With HSE06 on r2SCAN geometries, we obtain for an O atom (bonded to 1 In, 1 Ga and 1 Zn; 3.65 Å from the defect) at interstitial H (charge +1; as a hydroxyl; nearest metals In at 2.6 Å, In at 2.7 Å, In at 2.7 Å, Zn at 2.7 Å and Zn at 3.6 Å) in low-density amorphous InGaZnO4 (5.24 g/cm³) (remark: such values missed their lab check; a learned potential made the glass) a NQCC C_Q for ¹⁷O of 5.14 MHz.